DFT results

r²SCAN+D3(BJ)-ATM run on PdKCsH4 (100) (space group I-4m2), t_film = 6.1 Å finished: electron affinity χ = 1.1 eV
MACE-MPA-0 (machine-learned potential) run on PdTa (110) (space group P4/mmm), t_film = 3.9 Å finished: surface energy γ = 2.3 J/m²
r²SCAN+D3(BJ) run on Mo4WTa5 (110) (space group P4/mmm), t_film = 9.0 Å finished: work function Φ = 4.7 eV
r²SCAN run on Ga3Zn4Ba2Ge (space group C222), point defect Hg_Ga (5-fold site), 1 out of 9 (remark: doubtful) finished: energy of substitution = 0.1 eV
r²SCAN run on Zn4Cd3S3Te4 (space group R3m), point defect P_S (site 2 of 3), 1 out of 9 finished: energy of substitution = 1.9 eV
PET-MAD-S 1.6 (machine-learned potential) run on Mg6Y6Rh2Ag2ZnAu (space group P-6) finished: formation energy from the elements = -0.5 eV per atom
r²SCAN run on SnTiS3Se, 2D slab finished: lattice parameter along the a axis = 3.585 angstrom, lattice parameter b = 6.349 angstrom, height difference Δz between the highest and lowest atoms = 3.016 angstrom
HSE06 run on Hg2BeTe3 (space group P3m1), point defect Bi_Te (site 4 of 6), 1 out of 24 finished: theoretical largest energy gap near the Fermi level = 0.206 eV, theoretical energy of the lowest unoccupied state relative to the highest occupied state = 0.000 eV
HISS run on SnAl3Ga2Ba5 (space group P-6m2), point defect Cd_Ga, 1 out of 6 finished: density of states within about 0.4 eV of the Fermi energy = 0.279 states/eV per atom
HSEsol run on La2Ir2O7 (space group Fd-3m), Cl substituting for O (next to 4 La), 1 in 28 finished: density of states within about 0.4 eV of the Fermi energy = 0.274 states/eV per atom
r²SCAN run on CoAgCs2I6 (space group P-3m1) (remark: doubtful) finished: mh* (harmonic average over directions) = 2.087 m₀
r²SCAN run on GaIr2Ca2Ge (space group P4mm) finished: volume = 21 A^3/atom
HSE06 run on Sc2Co2Si (space group C2/m), neutral Co vacancy, 35-atom cell, from the pure elements (remark: doubtful: it includes the strain energy of another functional's geometry) finished: defect formation enthalpy ΔHf = 0.8 eV
GGA-PBEsol run on Nb2FeS6, point defect Vac_S^{×} (site 2 of 3) in a sheet, cell size N_atoms = 27 finished: work function Φ = 5.6 eV
SevenNet-l3i5 (machine-learned potential) run on W6V5Ta (001) (space group Immm), t_film = 19.6 Å finished: surface energy γ = 3.4 J/m²
TM run on Sr3Mn2FeO9 (space group P3m1) finished: density of states within about 0.4 eV of the Fermi energy = 0.204 states/eV per atom, electron spin polarization in an energy window around EF = 53.00 %, largest local magnetic moment (spin contribution) = 2.978 μ_B
r²SCAN run on Ta3Sc2C4 (space group C2/m), point defect Vac_Sc^{×}, 27-atom host supercell, chemical potentials taken from the elemental phases finished: defect formation enthalpy ΔHf = 5.1 eV
N12 run on Ga2BiSbO8 (space group Cmmm), (010) surface, 10.0 Å film finished: ionization potential (IP) = 7.5 eV
RS-DDH run on Sr4P2ClBr (space group P2/m) finished: theoretical VBM–CBM gap = 2.6 eV
r²SCAN run on AlPtV6 (space group Pm-3) finished: density of states within about 0.4 eV of the Fermi energy = 1.100 states/eV per atom
SOGGA run on CoSe, point defect S_Se in a sheet, 1 out of 18 finished: energy of substitution = -0.6 eV
HSE06 run on Al4OsFe (space group Pmc21) finished: theoretical VBM–CBM gap = 0.0 eV
GGA-PBEsol run on Ga3Y7N2 (space group P2/m), point defect Si_Ga (12-fold site), 1 out of 6 finished: energy of substitution = 0.0 eV
MACE-MPA-0 (machine-learned potential) run on NiAg2Cu4 (space group R3m) finished: lowest zone-centre optic mode frequency (negative when imaginary) = 36.10 cm-1
r²SCAN run on PtLa2As2 (10-10) (space group P63/mmc), t_film = 15.0 Å finished: work function Φ = 3.1 eV
r²SCAN run on Ti4NO (space group I41md), (100) surface, 10.4 Å film finished: avg. NN distance rNN = 2.037 angstrom, slab thickness between the outermost nuclei = 9.555 angstrom, shortest interatomic distance d_min = 1.971 angstrom
HSE06 run on Sc4Rh2Ga (space group R-3m) finished: density of states within about 0.4 eV of the Fermi energy = 0.415 states/eV per atom
TM run on Au2ScMgSi2 (11-20) (space group P-6m2), t_film = 8.4 Å (remark: doubtful: it includes the strain energy of another functional's geometry) finished: surface energy γ = 1.6 J/m²
r²SCAN run on RuSeTe (space group P21/c), (010) surface, 12.3 Å film finished: ionization potential (IP) = 4.9 eV
HSE06 run on WGaInO6 (space group P-421m), point defect Vac_W^{×}, 36-atom host supercell, chemical potentials taken from the elemental phases (remark: doubtful: it includes the strain energy of another functional's geometry) finished: defect formation enthalpy ΔHf = 17.3 eV
N12 run on GeC (space group P42/mnm) (remark: doubtful) finished: electron effective mass m* = 0.38 m₀
rev-vdW-DF2 run on CdPb2S3 (space group Imm2) finished: theoretical minimum direct band gap = 1.192 eV